{"formula": "YScIn2N4", "sg": "P2/m", "xc": "optB86b-vdW", "remark": "doubtful", "harmonic mean of the directional hole effective masses [mₑ]": 0.429}